r2SCAN run on Co3Ni2 (space group R-3m), (11-20) surface, 7.3 Å film finished: electron work function = 4.37 eV
vdW-DF-cx run on Ru3CoAl4 (space group I4/mmm), (100) surface, 6.2 Å film finished: electron work function = 4.70 eV
HISS run on intermetallic MoCo₂Al(110) surface (space group P4/mmm), 5.7 Å slab finished: electron work function = 4.49 eV
LDA run on Sc₄GaC₂Sb(112̄0) surface (space group P6̄m2), 5.0 Å slab finished: electron work function = 3.76 eV
HSEsol+SOC run on intermetallic ZrAuGa(110) surface (space group Pnma), 3.4 Å slab finished: electron work function = 4.08 eV
PBEsol run on ScZr4N4 (space group I4/m), (001) surface, 9.1 Å film finished: electron work function = 2.73 eV
r2SCAN run on intermetallic YAg₂GaAl(100) surface (space group P4/nmm), 6.2 Å slab (remark: doubtful) finished: electron work function = 3.96 eV
HISS run on intermetallic Sc₅Bi(010) surface (space group Cmmm), 20.9 Å slab finished: electron work function = 3.69 eV
HSE06 run on intermetallic Ti₂Sn(001) surface (space group Cmcm), 6.6 Å slab finished: electron work function = 4.26 eV
PBEsol run on Mn2Zn5 (space group C2/c), (001) surface, 10.2 Å film (remark: not the ground state) finished: electron work function = 4.05 eV
r²SCAN+D3(BJ) run on intermetallic CaMgPt₂Al(100) surface (space group I4̄m2), 10.2 Å slab finished: electron work function = 3.70 eV
HSE06 run on CaPtGa2 (space group Cmcm), (001) surface, 13.8 Å film finished: electron work function = 4.10 eV
HSE06 run on intermetallic Ti₆CoCu₅(010) surface (space group Cmm2), 19.4 Å slab finished: electron work function = 4.28 eV
PBEsol run on intermetallic MgCu₆Zn₆(101̄1) surface (space group P6/mmm), 3.8 Å slab finished: electron work function = 4.24 eV
WC run on Ca₂Sn₂AsP(110) surface (space group P4mm), 11.8 Å slab finished: electron work function = 3.75 eV
r²SCAN+D3(BJ)-ATM+SOC run on Zr2TiN (space group P63/mmc), (11-20) surface, 4.8 Å film finished: electron work function = 3.19 eV
r2SCAN run on β′-AgCd(110) surface, 9.4 Å slab (remark: doubtful: the cells may differ in a second way, such as a distortion that only some of them made, so their differences needn't come from the stated change) finished: electron work function = 4.34 eV
r2SCAN run on Co₃Al₂B₂ (cobalt aluminum boride) (space group Cmmm), (100) face, 5.8 Å slab (remark: doubtful: the cells may differ in a second way, such as a distortion that only some of them made, so their differences needn't come from the stated change) finished: electron work function = 4.47 eV
HSE06 run on LaRhNiP2 (space group P4/nmm), (100) surface, 10.2 Å film finished: electron work function = 3.83 eV
PBEsol run on BaInAs (barium indium arsenide) (space group Pnma), (001) face, 9.5 Å slab finished: electron work function = 3.56 eV
v2-sregTM run on HfTe₄ (hafnium telluride) (space group P4/mcc), (110) face, 18.4 Å slab finished: electron work function = 4.53 eV
BEEF-vdW run on intermetallic Ca₆PdBi₂(101̄0) surface (space group P6̄2m), 21.7 Å slab finished: electron work function = 3.06 eV
HSE06 run on platinum digermanide (PtGe₂) (space group Pnnm), (110) face, 16.9 Å slab finished: electron work function = 4.41 eV
r²SCAN+SOC run on TaNb₂Si₂ (tantalum niobium silicide) (space group P4/mbm), (100) face, 13.4 Å slab finished: electron work function = 4.28 eV